Computed values

Calculations on the surface reaction HCHO(ads) → CH$_{2}$(ads) + O(ads) on Cp-covered Mo(110) (2.3 Cp nm⁻²) (periodic surface cell of 1.75 square nanometres) with harmonic transition-state theory on r2SCAN+rVV10//rev-vdW-DF2 (remark: the same calculation in rev-vdW-DF2 missed its lab check on clean surfaces' barriers; any barrier to entering the layer is left out) yield a log10 of the reactive uptake coefficient at 300 °C, excluding site blocking by the layer of 0.0.
Calculations on the reaction Ru(acac)2(CO)2* → Ru(acac)(CO)2* + acac* on Ru(10-15) precovered with 4.1 CH3 per nm² (1.69 nm² cell, acac: acetylacetonate) with harmonic transition-state theory on r2SCAN+rVV10//rev-vdW-DF2 (remark: the same calculation in rev-vdW-DF2 missed its lab check on clean surfaces' barriers; any barrier to entering the layer is left out; DFT didn't follow the whole path; may be too fast, as any rise to the separated fragments isn't counted) yield a log10 of the reactive uptake coefficient at 300 °C, excluding site blocking by the layer of 0.0.
Calculations on the reaction TiI4* → TiI3* + I* on Al-terminated γ-TiAl(110) precovered with 8.8 CH3 per nm² (periodic surface cell of 1.37 square nanometres) with harmonic transition-state theory on RPBE//rev-vdW-DF2 (remark: the layer has a lower arrangement that the search missed; the surface itself rearranges; may include the slab's own magnetism; counts from the reactant's rearranged layer; the search may have missed a lower arrangement of the layer; may include a further rebuilding of the surface; the layer is metastable; any barrier to entering the layer is left out; may be too fast, as any rise to the separated fragments isn't counted; DFT didn't follow the whole path) yield a log10 of the reactive uptake coefficient at 300 °C, excluding site blocking by the layer of -14.5.
Calculations on SiH$_{2}$I$_{2}$* → SiH$_{2}$I* + I* on Si-terminated C54-TiSi$_{2}$(111) with 10.3 Cl/nm² preadsorbed (periodic surface cell of 1.36 square nanometres) with harmonic transition-state theory on RPBE//rev-vdW-DF2 (remark: the layer has a lower arrangement that the search missed; the barrier may be too high, as the path starts above the reactants' lowest state; the surface itself rearranges; counts from the reactant's rearranged layer; the top may be too high, as its layer is in a higher form than the reactant's; may include a further rebuilding of the surface; no saddle was found on the path) yield a log10 of the reactive uptake coefficient at 300 °C, excluding site blocking by the layer of -33.1.
Calculations on the elementary step Ni(CH$_{2}$CHCH$_{2}$)$_{2}$* → Ni(CH$_{2}$CHCH$_{2}$)(CH$_{2}$CHCH)* + H* on the Si termination of NiSi$_{2}$(111) at 7.8 nm⁻² Cl precoverage (periodic surface cell of 1.15 square nanometres) with harmonic transition-state theory on rev-vdW-DF2 (remark: this method missed its lab check on clean surfaces' barriers; the surface itself rearranges; the layer rearranges into a higher form than its reference, and a lower one may exist; may be too fast, as any rise to the separated fragments isn't counted) yield a log10 of the reactive uptake coefficient at 300 °C, excluding site blocking by the layer of -17.5.
With harmonic transition-state theory on r2SCAN+rVV10//rev-vdW-DF2, we obtain for the reaction Al(N(CH$_{3}$)$_{2}$)2(EtCp)* → Al(N(CH$_{3}$)$_{2}$)(EtCp)* + N(CH$_{3}$)$_{2}$* on Al/Ru-terminated RuAl(110) (remark: the same calculation in rev-vdW-DF2 missed its lab check on barriers; the slab's lower magnetic state isn't used) a log10 of the fraction of gas-phase collisions with the surface that lead to reaction at 300 °C of 0.0.
With harmonic transition-state theory on r2SCAN+rVV10//rev-vdW-DF2, we obtain for the reaction Ni(tmeda)Cl2* → NiCl2* + tmeda* on Ni/Si-terminated NiSi(111) precovered with 2.6 H per nm² (1.54 nm² cell, tmeda: tetramethylethylenediamine) (remark: the same calculation in rev-vdW-DF2 missed its lab check on clean surfaces' barriers; the path may rise further; any barrier to entering the layer is left out; only an estimate, as no saddle converged; may be too fast, as any rise to the separated fragments isn't counted; may be bound too weakly, as this method favours another spin) a log10 of the reactive uptake coefficient at 300 °C, excluding site blocking by the layer of 0.0.
With harmonic transition-state theory on RPBE//rev-vdW-DF2, we obtain for the reaction Si2Cl6* → 2 SiCl3* on Co/Si-terminated CoSi(100) precovered with 2.6 acac per nm² (1.56 nm² cell, acac: acetylacetonate) (remark: a lower path, on which other bonds change too, may exist; may be too fast, as any rise to the separated fragments isn't counted) a log10 of the reactive uptake coefficient at 300 °C, excluding site blocking by the layer of -41.6.
Calculations on the dissociation of adsorbed CH$_{3}$CH(CH$_{3}$)OH into adsorbed CH$_{3}$CH(CH$_{2}$)OH and H on Cl-precovered Rh(111) (6.0 Cl atoms per nm²) (periodic surface cell of 1.01 square nanometres) with harmonic transition-state theory on r2SCAN+rVV10//rev-vdW-DF2 (remark: the same calculation in rev-vdW-DF2 missed its lab check on clean surfaces' barriers; any barrier to entering the layer is left out; the slab's lower magnetic state isn't used; may be too fast, as any rise to the separated fragments isn't counted) yield a log10 of the reactive uptake coefficient at 300 °C, excluding site blocking by the layer of -2.1.
Calculations on the reaction Ni(dmap)2* → Ni(dmap)* + dmap* on Al/Ni-terminated NiAl(110) precovered with 1.2 dmap per nm² (1.64 nm² cell, dmap: 1-dimethylamino-2-propoxide) with harmonic transition-state theory on rev-vdW-DF2 (remark: this method missed its lab check on clean surfaces' barriers; the layer has a lower arrangement that the search missed; the search may have missed a lower arrangement of the layer; any barrier to entering the layer is left out; may be too fast, as any rise to the separated fragments isn't counted; DFT didn't follow the whole path) yield a log10 of the reactive uptake coefficient at 300 °C, excluding site blocking by the layer of 0.0.
Calculations on the reaction TiCpCl3* → TiCl3* + (Cp)* on Al-terminated Al3Ti(110) precovered with 17.1 H per nm² (1.4 nm² cell) with harmonic transition-state theory on rev-vdW-DF2 (remark: this method missed its lab check on clean surfaces' barriers; the layer rearranges into a higher form than its reference, and a lower one may exist; the search may have missed a lower arrangement of the layer; the path may rise further; any barrier to entering the layer is left out; only an estimate, as no saddle converged; may be too fast, as any rise to the separated fragments isn't counted) yield a log10 of the reactive uptake coefficient at 300 °C, excluding site blocking by the layer of -7.5.
With harmonic transition-state theory on r2SCAN+rVV10//rev-vdW-DF2, we obtain for the reaction SiH3CH3* → CH3* + SiH3* on Si-terminated TaSi2(10-12) precovered with 7.9 CH3 per nm² (periodic surface cell of 1.53 square nanometres) (remark: the same calculation in rev-vdW-DF2 missed its lab check on clean surfaces' barriers; the layer has a lower arrangement that the search missed; the barrier may be too high, as the path starts above the reactants' lowest state; the surface itself rearranges; counts from the reactant's rearranged layer; the top may be too high, as its layer is in a higher form than the reactant's; further bonds break past the saddle) a log10 of the reactive uptake coefficient at 300 °C, excluding site blocking by the layer of -24.2.
Calculations on the reaction AlH3(N(CH3)3)* → AlH2(N(CH3)3)* + H* on Al/Ir-terminated IrAl(110) precovered with 6.8 Cl per nm² (periodic surface cell of 1.02 square nanometres) with harmonic transition-state theory on r2SCAN+rVV10//rev-vdW-DF2 (remark: the same calculation in rev-vdW-DF2 missed its lab check on clean surfaces' barriers; the saddle has no imaginary mode on a rigid slab; any barrier to entering the layer is left out; may be too fast, as any rise to the separated fragments isn't counted) yield a log10 of the reactive uptake coefficient at 300 °C, excluding site blocking by the layer of 0.0.
With harmonic transition-state theory on rev-vdW-DF2, we obtain for the reaction Ir(MeCp)(cod)* → Ir(cod)* + (MeCp)* on Ir(211) precovered with 7.7 NH per nm² (1.82 nm² cell, cod: 1,5-cyclooctadiene) (remark: this method missed its lab check on clean surfaces' barriers; any barrier to entering the layer is left out; may be too fast, as any rise to the separated fragments isn't counted) a log10 of the reactive uptake coefficient at 300 °C, excluding site blocking by the layer of -5.8.
Calculations on the dissociation RuCl₂(CO)₃* → RuCl(CO)₃* + Cl* on the mixed Ru/Si-terminated RuSi(110) surface (CsCl structure) precovered with 6.2 CH₃ per nm² (periodic surface cell of 0.97 square nanometres) with harmonic transition-state theory on rev-vdW-DF2 (remark: this method missed its lab check on clean surfaces' barriers; the barrier may be too high, as the path starts above the reactants' lowest state; the saddle has no imaginary mode on a rigid slab; the surface itself rearranges; the layer rearranges into a higher form than its reference, and a lower one may exist; may be too fast, as any rise to the separated fragments isn't counted) yield a log10 of the reactive uptake coefficient at 300 °C, excluding site blocking by the layer of -1.7.
Calculations on cleavage of MoCl$_{5}$* into MoCl$_{4}$* + Cl* on a tetragonal MoSi$_{2}$(112) slab terminated by Si and pre-covered by 6.5 CH$_{3}$ per nm² (periodic surface cell of 1.24 square nanometres) with harmonic transition-state theory on rev-vdW-DF2 (remark: this method missed its lab check on clean surfaces' barriers; the layer has a lower arrangement that the search missed; the surface itself rearranges; may include a further rebuilding of the surface; any barrier to entering the layer is left out; may be too fast, as any rise to the separated fragments isn't counted) yield a log10 of the reactive uptake coefficient at 300 °C, excluding site blocking by the layer of 0.0.